Computed values

TiPtGe2 in Pmc2_1, (010)-oriented surface, 19.3 Å thin film by r2SCAN => surface energy 1.41 J/m²
monoclinic double perovskite Sr2ScNbO6, (010)-oriented surface, 11.4 Å thin film by rev-vdW-DF2 (remark: doubtful: it includes the strain energy of another functional's geometry) => surface energy 1.42 J/m²